First-principles data

non-crystalline SiOCN with 11 atom % H (represented by Si40O40N18C10H14), reaction Si-C + CH3OH → Si-OCH3 + H-C of one molecule with one Si-C bond, at one 1.91 Å bond picked for a low transition state, with the attacked Si bonded to 1 O and 3 C, and the leaving C to 4 Si at angles of 106°, 107° and 122° to the bond, in the product by r2SCAN+rVV10 (remark: the glass is a bond-switching model) → separation between the Si under attack and the departing C 3.24 Å, d(Si–O) between the attacked atom and the O from the molecule 1.65 Å, r(O_mol···H_transferred) 1.86 Å, distance between the leaving-group carbon and the transferring hydrogen 1.09 Å
Si40C44H60 model of a-SiC:H at 42 at% H, reaction Si-C + CH3OH → Si-OCH3 + H-C of one molecule with one Si-C bond, one representative 1.89 Å Si–C bond, attacked Si bonded to 4 C, leaving C bonded to 2 H and 2 Si at 105°, 107° and 115° to the bond, product state by r2SCAN+rVV10 (remark: the glass is a bond-switching model; other bonds change too) → separation between the Si under attack and the departing C 4.48 Å, d(Si–O) between the attacked atom and the O from the molecule 1.86 Å, r(O_mol···H_transferred) 3.76 Å, distance between the leaving-group carbon and the transferring hydrogen 1.10 Å